Calculated properties

Calculations on C4H8N2O2Se (space group P-1) (biaxial ε∥ = -0.5%, (010) plane) with PBEsol+D3(BJ) (remark: doubtful) yield a directionally averaged hole effective mass (harmonic mean) of 3.772 m_0.
With mBEEF, we obtain for H2TeAsF5 (space group P2_1) (remark: doubtful) a directionally averaged hole effective mass (harmonic mean) of 2.609 m_0.
Calculations on ZnGaAlS4 (space group I-4) (at 2 GPa) with r2SCAN yield a directionally averaged hole effective mass (harmonic mean) of 0.538 m_0.
Calculations on Na3AuTe2 (space group I4_132) (lattice fixed to that of Ag3AuTe2) with PBEsol (remark: doubtful) yield a directionally averaged hole effective mass (harmonic mean) of 0.940 m_0.
With PBEsol, we obtain for Mg3In2O6 (space group R3m) (remark: doubtful) a directionally averaged hole effective mass (harmonic mean) of 2.502 m_0.
Calculations on Li3TaO4 (space group Pmn2_1) with PBEsol (remark: doubtful) yield a directionally averaged hole effective mass (harmonic mean) of 3.126 m_0.
With r²SCAN+D3(BJ), we obtain for C6H2B2Cl2O4 (space group P-1) (at 1 GPa) (remark: doubtful) a directionally averaged hole effective mass (harmonic mean) of 1.661 m_0.
Calculations on C8H7BrO2 (space group P-1) (ε_biax = +2% in the (001) plane, all other strains zero) with r²SCAN+D3(BJ) (remark: doubtful) yield a directionally averaged hole effective mass (harmonic mean) of 4.092 m_0.